First-principles data

We ran PET-OMat-S (machine-learned potential) on FeSi2 (space group P4/mmm, #123) (remark: without LO-TO splitting) and found that its top optical phonon is 533 cm-1.
When ordered Mg0.5Zn0.5Se0.25Te0.75 (space group Pmm2, #25) (shear strain of +5.4% between the [001] and [010] directions) is calculated with PET-MAD-S 1.6 (machine-learned potential) (remark: without LO-TO splitting), the top optical phonon is 287 cm-1.
When In2AlP2As (space group P3m1, #156) is calculated with MACE-MPA-0 (machine-learned potential) (remark: without LO-TO splitting), the top optical phonon is 406 cm-1.
When AlGaCO (space group R3m) (at 20 GPa) is calculated with MACE-MPA-0 (machine-learned potential) (remark: without LO-TO splitting), the top optical phonon is 776 cm-1.